{"compound": "NaCaAs", "space_group": "P4/nmm", "system": "(001) surface", "method": "r²SCAN+rVV10", "remark": "perhaps lowered by a distortion", "surface energy [J m⁻²]": 0.4}